Calculated properties

[PET-MAD-S 1.6 (machine-learned potential)] ZrTiSn (space group P-62m), (10-10) surface, 6.4 Å film: surface energy = 1.9 J/m²
[DFT (LDA)] BaAu2GaSi (space group P4/nmm, #129): D(E) averaged from about 0.4 eV below to about 0.4 eV above E_F = 0.505 states/eV per atom
[DFT-HSE06] MgY2Zn4 (space group C2/m, #12): computed band-gap energy = 0.0 eV
[DFT-HSE06] orthorhombic SrZrO3 (space group Pnma, #62), strontium-site indium (InSr), substitution level 1/8: computed max. energy gap near E_F = 2.495 eV, computed HOMO-LUMO gap = 1.517 eV, net spin magnetisation per cell = 1 Bohr magnetons, max. atomic spin moment m_s = 0.235 Bohr magnetons
[DFT-PBEsol] Ni6In2N (space group Fm-3m, #225): minimum optical phonon frequency ω_min at the Γ point (imaginary modes negative) = 96.01 1/cm
[DFT-HSE06] MgLaAg (space group P31m), Pt substituting for Ag (next to 3 La and 6 Mg), 1 in 9: D(E) averaged from about 0.4 eV below to about 0.4 eV above E_F = 0.770 states/eV per atom
[DFT-r2SCAN] ScInAl, slab model of the (11-20) surface, ca. 14 Å thick, outermost aluminum exchanged for gallium: work function Φ = 4.3 eV
[PBE0@PBE] wolframite-type MgWO4, (001)-oriented surface, film thickness 4.9 Å: valence band maximum below the vacuum level = 9.4 eV